Computed values

DFT-r2SCAN run on GaLaGe7 in Amm2 finished: cell volume per atom = 23.3 Å³/atom
r2SCAN+D4 run on Bi2Cl in C2/m finished: cell volume per atom = 34.3 Å³/atom